First-principles data

Crystal; Space group; Theory; Energy width ΔE of the hyperbolic window [eV]; Average imaginary part of the interband relative permittivity (800–2500 nm)
Sc₄Ni₂Sn₅; P2/m; r2SCAN meta-GGA; 0.00; 41
BaRh5P2; Immm; r2SCAN meta-GGA; 0.00; 38
Y₃Cu₂Ga₇; Cmmm; r2SCAN meta-GGA; 0.00; 40
Y₄Cu₃Zn; Pmmm; r2SCAN meta-GGA; 0.00; 31
Nb₅Mo₄Au; P4/mmm; r2SCAN meta-GGA; 0.00; 60
CaPd2In5; Immm; r2SCAN meta-GGA; 0.00; 43
Y₂Mg₃In₄; Cmce; r2SCAN meta-GGA; 0.00; 44
LaY₂Mg₃Ir₃; Amm2; r2SCAN meta-GGA; 0.00; 40